transition-state theory on optB88-vdW//r2SCAN+rVV10 gives tetrakis(tert-butoxo)hafnium adsorbed on a full inhibitor layer of butanal (bound by butanal → C4H7O* + ½ H2; 3.8 per nm²), less one molecule per cell, on bare ruthenium(0001) (1.57 nm² surface unit cell, gas-phase pressure of 10 Pa) (remark: not checked against measurements; the inhibitors move aside, over an unknown barrier; with estimated vibrations) a log10 of the equilibrium fractional coverage by the intact molecule at 250 °C, ignoring reactions of -2.8.